DFT results

Compound; Space group; Functional; Density [g/cm³]; Decomposition energy (negative if stable) [meV per atom]; Electronic density of states at the Fermi level N(EF) [per eV per atom]
TaMoSe2S2; P-6m2, No. 187; rev-vdW-DF2; 6.94; -3; 0.47